DFT results

## Si1 V5 in Cmmm, (010) surface plane, 6.1 Å thick film
HSE06 hybrid DFT results
work function Φ: 5.13 eV

## Mg1 O2 Zn1 in Pmc2_1, (010) surface plane, 11.2 Å thick film
WC results
electron affinity: 3.16 eV

## H1 Na2 P1 Zn1 in P2_1/m
DFT (PBEsol) results
me*: 0.55 m_e

## Co3 Fe2 Ni2 in R3m
r²SCAN+rVV10 results
mean density of states in a window of roughly ±0.4 eV centred on EF: 0.856 states/eV per atom
spin polarization near the Fermi level: -68.96 %
maximum local spin moment: 2.892 Bohr magnetons